First-principles data

PBE+D3(BJ) predicts that a two-dimensional (2D) nanosheet of trigonal HfO$_2$ (P$\bar{3}$m1) (thickness of 2 layers) has an average nearest-neighbor distance of 2.100 Å, a distance between the outermost atomic planes of 6.641 Å and a mean interlayer d-spacing of 4.706 Å.